{"compound": "gas-phase dissociative ionization e⁻ + GeCl3(NMe2) → GeCl3 + NMe2⁺ (rearranged) + 2 e⁻", "method": "PBE0-D3(BJ)//ωB97X-D3(BJ)", "remark": "not checked against measurements", "reaction threshold energy from thermochemistry at 0 K [eV]": 8.79}
{"compound": "Ta at the fcc Cu Σ9 (114)[1-10] symmetric tilt GB", "system": "solute coverage of one atom per 1.08 nm²", "method": "DFT (PBEsol)", "remark": "only its sign in r2SCAN was checked against measurements", "free-surface minus interface segregation energy per solute atom (Rice-Wang, negative = embrittling), with the most stable site on either fracture surface [eV]": 0.40}